Computed values

When Mg replacing In adjacent to Sn replacing In (MgIn–SnIn) in InP (charge 0, atom: Mg with 4 P at 2.50 to 2.55 Å, part of the defect) is calculated with HSE06 ΔSCF on r²SCAN geometries (remark: such values missed their lab check, which had only other elements; one k-point can split like atoms by about 0.3 eV; the frozen core may make Mg's shifts 10 to 20% too large), the core-level Mg 2p binding-energy shift (relative to Mg on In's site at charge -1) is 0.32 eV.

We ran r²SCAN on an H atom (of a hydroxyl; nearest O at 0.978 and 2.05 Å; its O has In at 2.26 Å (which has 5 O), In at 2.27 Å (6 O), In at 2.37 Å (6 O)) at interstitial H (charge +1; as a hydroxyl; nearest metals In at 2.6 Å, In at 2.7 Å, In at 2.7 Å, In at 2.8 Å and In at 2.9 Å) in amorphous In-Zn oxide (In:Zn = 1:1) (remark: such values missed their lab check, which had only other elements; a learned potential made the glass) and found that its quadrupole coupling C_Q of ²H is 0.259 MHz and its field-gradient asymmetry η is 0.03.

When the reaction O-H* + InMe3 → O-InMe2* + CH4 (first ligand exchange) on hydroxylated rutile SnO2(110) with terminal OH at 4.7 nm⁻² and bridging OH at 4.7 nm⁻² (1.29 nm² cell) is calculated with r²SCAN+rVV10 (remark: other bonds change too; sensitive to the slab's thickness), the Bader charge of the reacting H atom at the transition state is 0.53 e, the Bader charge of the reacting In atom at the transition state is 1.39 e and the Bader charge of the reacting C atom at the transition state is -0.47 e.

We ran HSE06 on Mg on Sb's site in orthorhombic Sb2Se3 (space group Pnma) (on the 4c site with 6 Se neighbours at a mean 2.95 Å, with the pure elements as reservoirs) (remark: not checked against measurements) and found that its formation energy with Fermi level in mid gap is -1.73 eV, its most stable charge with Fermi level in mid gap is -1 e, its formation energy with Fermi level at valence band top (charge +1) is -1.80 eV and its formation energy with Fermi level at valence band top (charge -1) is -1.00 eV.

When gaseous SiMe3(SH) (name: trimethyl(sulfanyl)silane) is calculated with binary-encounter-Bethe (BEB) theory on G0W0 levels//ωB97X-D3(BJ) (remark: not checked against measurements), the total electron-impact ionization cross section at 10 eV is 0.102 Å², the total electron-impact ionization cross section at 12 eV is 0.762 Å², the total electron-impact ionization cross section at 15 eV is 2.66 Å², the total electron-impact ionization cross section at 20 eV is 6.97 Å², the total electron-impact ionization cross section at 30 eV is 12.7 Å² and the total electron-impact ionization cross section at 50 eV is 16.9 Å².

When Fe replacing Al (FeAl) in cubic AuAl2 (space group Fm-3m, no. 225) (rich limits set by the pure elements or spontaneous vacancies, ignoring other compounds) is calculated with RPBE on r²SCAN geometries (remark: not checked against measurements), the solution energy (Au-rich, Fe from bulk Fe) is 0.85 eV and the solution energy (Al-rich, Fe from bulk Fe) is 1.48 eV.

When a regular As-As bond with added NH near the interface of Al2O3 on As-terminated GaAs(001) (1.0 Å into the GaAs from interface 1, the upper As-terminated (001) face of GaAs against Al2O3) is calculated with HSE06 (remark: one site in one model; a lower structure may be missing; the passivant doesn't stay bonded at the defect; includes a wider rearrangement of the stack; this method missed its lab check), the transition level above valence band of GaAs (-1/-2) is 0.24 eV.

We ran B3LYP-D4/C-PCM on the first intermediate in the aqueous oxidation of the Si-Si bond of SiF3-SiH2F (a cluster model of silicon) by H2O2 (3 further explicit waters, etchant at 1 mol/L, multistep oxidation; at this point: with the bond whole) and found that its Si-Si distance (bond to the leaving group) is 2.325 Å.

We ran r²SCAN on vacancy-mediated migration of Pd in hexagonal TaB2 (space group P6/mmm, no. 191) (on Ta's site, paired with a vacancy of Ta) and found that its Bader charge of Pd (in the lowest state) is -0.09 e, its magnetic moment of Pd (in the lowest state) is 0 μB, its relaxation volume (in the lowest state) is -1.1 Å³ and its shortest Pd-B distance (in the lowest state) is 2.11 Å.

We ran r²SCAN+rVV10 on a single Hf adatom on Cu(111) and found that its distance to the nearest Cu atom (at the easiest hop's saddle) is 2.44 Å, its height above the clean surface's outermost atom (at the easiest hop's saddle) is 1.87 Å, its Bader charge (at the easiest hop's saddle) is 1.07 e and its magnitude of its Hirshfeld spin moment (at the easiest hop's saddle) is 0.63 μB.

When an O atom (neighbours Ga at 1.85 Å (which has 4 O), Ga at 1.91 Å (4 O), Ga at 2.05 Å (4 O); 2.38 Å from the defect) at an O vacancy holding two H (charge 0; as two H on metals; the missing O was bonded to 3 Ga and 1 Zn; nearest metals Ga at 1.7 Å, Ga at 2.0 Å, Ga at 2.4 Å, Zn at 2.7 Å and Ga at 3.5 Å) in In-Ga-Zn oxide (amorphous, 1:4:1 metal atomic ratio) is calculated with LAK on r²SCAN geometries (remark: such values missed their lab check; a learned potential made the glass), the quadrupole coupling C_Q of ¹⁷O is 5.93 MHz and the field-gradient asymmetry η is 0.60.

When a freestanding 1.19 nm (111) film of cubic Ag (space group Fm-3m, no. 225) (5 atomic layers, with 6.9 H atoms/nm² adsorbed in an ordered layer on the top face, 300 K, current along [1-21]) is calculated with RPBE on rescaled r²SCAN geometries (remark: not checked against measurements), the ballistic conductance per width (Fermi level shifted by -0.2 eV) is 10.2 G₀/nm, the ballistic conductance per width (Fermi level shifted by -0.1 eV) is 9.67 G₀/nm, the ballistic conductance per width (Fermi level shifted by +0.1 eV) is 9.88 G₀/nm and the ballistic conductance per width (Fermi level shifted by +0.2 eV) is 9.96 G₀/nm.

When CH3O adsorbed on Rh(111) precovered with 3.0 PF3 per nm² (1.01 nm² cell) is calculated with optB88-vdW//rev-vdW-DF2 (remark: the same calculation in rev-vdW-DF2 missed its lab check on clean surfaces), the formation energy (against CH4(g), H2O(g) and H2(g)) is 0.68 eV and the change in adsorption energy from the clean surface (positive if weaker) is -0.08 eV.

When the reaction Sc(Me-amd)Cp2* → Sc(cyclo[CCHCHCHCH])(Me-amd)(Cp)* + H* on Sc/Si-terminated ScSi(010) (axes c < a < b) (Me-amd: N,N'-dimethylacetamidinate) is calculated with harmonic transition-state theory on r²SCAN+rVV10//rev-vdW-DF2 (remark: the same calculation in rev-vdW-DF2 missed its lab check on barriers), the log10 of the reaction probability per collision from the gas (300 °C) is 0.0.

When interstitial O near the SiO2/Si0.5Ge0.5(001) interface, with Si0.5Ge0.5 strained to match Si (0.8 Å into the Si0.5Ge0.5 from interface 2, bonded to 2 Si at charge 0, bonded to 2 Si at charge -2) is calculated with HSE06 (remark: one site in one model; the defect moves or rebonds away from this site; its depth differs with its charge; this method missed its lab check), the isotropic Ge-73 hyperfine coupling of the atom with the most spin (charge state -1) is -122.2 MHz.

We ran HSE06 on a C vacancy with added 3 H near the interface of nitrided SiO2 on the polar faces of 4H-SiC (3.8 Å into the 4H-SiC from interface 1, the Si face, (0001), of 4H-SiC against nitrided SiO2) (remark: one site in one model) and found that its net spin moment (charge state +1) is 0.00 μB.

When a bilayer of GaSe-type GaInS2 (S-In-Ga-S from the bottom) on GaSe sliding from AbbA BccB to AbbA CaaC stacking (sites lettered from the bottom, anions in capitals, strained to a common lattice) is calculated with rev-vdW-DF2 (remark: not checked against measurements; sensitive to the choice of valence shells), the interlayer binding energy (in AbbA CaaC stacking) is 15.98 meV/Å², the sliding barrier (out of AbbA CaaC stacking) is 15.62 meV per unit cell, the sliding barrier per area (out of AbbA CaaC stacking) is 1.277 meV/Å², the sliding barrier (out of AbbA BccB stacking) is 13.90 meV per unit cell and the peak interlayer shear stress (out of AbbA CaaC stacking) is 291 MPa.

When the product complex of the gas-phase protolysis ZrH2Cl2 + H2 → ZrH3Cl + HCl (singlet) is calculated with ωB97X-D3(BJ), the entropy at 298 K and 1 bar relative to the separated reactants is -97.0 J/(mol K) and the total Hirshfeld charge on the first reactant's atoms is 0.02 e.

We ran HSE06 on Os replacing Ge (OsGe) in rutile GeO2 (net spin 0 μB at charge +2 and 1 μB at charge +1) (remark: such values missed their lab check) and found that its relaxation energy (charge +2, from the geometry of charge +1) is 0.74 eV, its Huang Rhys factor (charge +2, from the geometry of charge +1) is 9.7, its effective phonon energy (charge +2, along the +2/+1 configuration coordinate) is 67 meV, its relaxation energy (charge +1, from the geometry of charge +2) is 0.76 eV, its Huang Rhys factor (charge +1, from the geometry of charge +2) is 9.9 and its effective phonon energy (charge +1, along the +2/+1 configuration coordinate) is 69 meV.

When the recoil ejection of H from the surface of H-terminated Si(110) (one H per surface Si) after addition of 2.4 HF per nm² (kick along the outward normal to the H atom, which has 1 H-Si bond to the surface and lies 0.70 Å below the highest atom, 1.25 nm² cell at 0 K) is calculated with HSE06 on r²SCAN geometries (remark: the same calculation in r2SCAN missed its lab check on differences between elements' cohesive energies), the frozen-atom removal energy (to take neutral H far away with every atom frozen) is 3.63 eV.

We ran PBE0-D3(BJ)//ωB97X-D3(BJ) on the reactant complex of the gas-phase protolysis Ti(NH2)3I + NH3 → Ti(NH2)4 + HI (singlet) (remark: not checked against measurements) and found that its enthalpy at 298 K relative to the separated reactants is -42.6 kJ/mol.

When the reaction O-TaCl4* + AlEt3 → O-TaEtCl3* + AlEt2Cl (ligand swap with a co-reactant; following O-H* + TaCl5 → O-TaCl4* + HCl; the grafted Ta is bonded to one O and one OH of the surface) on α-cristobalite SiO2(101) with 4.9 single silanols per nm² (1.63 nm² cell) is calculated with r²SCAN+rVV10, the Ta-C distance at the transition state (a bond that the reaction forms) is 2.30 Å, the Al-Cl distance at the transition state (a bond that the reaction forms) is 2.24 Å, the C-Al distance at the transition state (a bond that the reaction breaks) is 2.39 Å, the Ta-Cl distance at the transition state (a bond that the reaction breaks) is 2.57 Å and the lower bound on the transition state's imaginary frequency is 41 cm-1.

We ran TASK on an As vacancy near the interface of Al0.25Ga0.75As strained in-plane to the GaAs(001) lattice (0.7 Å into the GaAs from interface 1, at a site bonded to 4 Ga) (remark: one site in one model; the defect moves or rebonds away from this site; not converged with the cell's size; the same calculation in HSE06 missed its lab check) and found that its effective correlation energy U (charge -1) is 0.44 eV and its effective correlation energy U (charge -2) is -0.43 eV.

When the reaction Si-O + H2S → Si-SH + H-O of one molecule with one Si-O bond in amorphous carbon-doped silicon oxide (SiCOH) with a methyl/Si molar ratio of unity (represented by Si22C22O33H66) (at one 1.61 Å bond picked as typical, with the attacked Si bonded to 3 O and 1 C, and the leaving O to 2 Si at an angle of 149° to the bond) is calculated with PBE0-D3(BJ) on r²SCAN+rVV10 geometries (remark: the same calculation in r2SCAN+rVV10 missed its lab check on reaction energies; the glass is a bond-switching model), the reaction energy (from the free gas and the empty glass, negative if favourable) is 0.92 eV.

When C on N's site next to Si on N's site in beta-Si3N4 (space group P63/m) (charge +1, spin 1/2, on the N site with 3 Si at a mean 1.73 Å and the N site with 3 Si at a mean 1.73 Å, about C1 symmetry, nucleus: Si with 3 N at 1.70 to 1.72 Å and 1 Si at 2.21 Å, 2.21 Å from the atom with the most spin) is calculated with HSE06 (remark: this charge is never the stable one; the isotropic part lacks core polarization), the principal ²⁹Si hyperfine value (smallest in size) is -23.6 MHz, the principal ²⁹Si hyperfine value (middle in size) is -23.9 MHz and the principal ²⁹Si hyperfine value (largest in size) is -39.8 MHz.

When NO group replacing one S atom in a suspended 1T-SnS2 monolayer is calculated with r²SCAN+rVV10 (remark: the same atoms are lower as another defect; such values missed their lab check), the transition level above valence band (+1/0) is 0.20 eV, the transition level below conduction band (+1/0) is 1.75 eV and the transition level relative to the vacuum level (+1/0) is -6.91 eV.

When cubic AlSb (space group F-43m, no. 216) (in shear on (111) along [-1-12], other stresses relaxed) is calculated with RPBE (remark: not checked against measurements), the engineering shear strain at the peak stress is 28 %.

We ran r²SCAN on Mn replacing Sc at the coincidence heterointerface of Al3Sc(111) and the Ta-terminated (0001) face of WC-prototype TaN (one solute atom per 0.87 nm², matched at 1:4 surface cells, rotated by 0°, TaN strained by -1.6% and -1.6%) (remark: not checked against measurements; an idealized interface, with no sites tried inside the TaN; the host has moments that may be an artifact; the conductor would break within itself first) and found that its free-surface segregation energy from a substitutional site in bulk Al3Sc (negative if bound) (solute on the TaN fracture surface) is 0.79 eV.

When a Zn atom (bonded to 4 O; 3.46 Å from the defect) at interstitial H (charge -1; as H on metal; nearest metals Zn at 1.7 Å, In at 1.9 Å, Zn at 2.8 Å, Zn at 3.0 Å and Zn at 3.4 Å) in a-In-Zn-O (cation ratio In:Zn = 2:1) is calculated with r²SCAN (remark: not checked against measurements; a learned potential made the glass; usually not the lowest form at this charge; includes a lasting rearrangement of the glass; without the cell's charged background, about 0.2 eV higher per unit of positive charge; with the core hole its sign may differ), the initial-state Zn 1s binding-energy shift (relative to its element's mean in the defect-free film) is 0.49 eV and the initial-state Zn 1s binding-energy shift (relative to the same atom without the defect) is -0.04 eV.

When an O atom (bonded to 1 In, 1 Ga and 1 Zn; 3.07 Å from the defect) at interstitial H (charge +1; as a hydroxyl; nearest metals Ga at 2.3 Å, Zn at 2.3 Å, Zn at 2.7 Å, Ga at 2.8 Å and In at 3.0 Å) in low-density a-InGaZnO4 model with ρ = 5.53 g·cm⁻³ is calculated with r²SCAN (remark: not checked against measurements; a learned potential made the glass; without the cell's charged background, about 0.2 eV higher per unit of positive charge; with the core hole its sign may differ), the initial-state O 1s binding-energy shift (relative to its element's mean in the defect-free film) is 0.34 eV and the initial-state O 1s binding-energy shift (relative to the same atom without the defect) is -0.07 eV.

We ran optB86b-vdW on r²SCAN geometries on Ga replacing Al (GaAl) in cubic ScAl (space group Pm-3m, no. 221) (rich limits set by the pure elements or spontaneous vacancies, ignoring other compounds) (remark: not checked against measurements) and found that its solution energy (Sc-rich, Ga from bulk Ga) is -1.21 eV and its solution energy (Al-rich, Ga from bulk Ga) is -0.26 eV.

We ran ωB97X-D3(BJ) on an intermediate of the gas-phase ligand exchange Ir(hfac)(CO)2 + Si2H6 → IrH(CO)2 + CF3C(O)CHC(CF3)OSiH2SiH3 (singlet, whose only reacting bonds are the old Ir-O and the new Ir-H; hfac: hexafluoroacetylacetonate) and found that its entropy at 298 K and 1 bar relative to the separated reactants is -161.7 J/(mol K), its Ir-Si distance (additional bond between the two reactants) is 2.36 Å, its Ir-Si Mayer bond order (additional bond between the two reactants) is 0.89 and its total Hirshfeld charge on the first reactant's atoms is 0.14 e.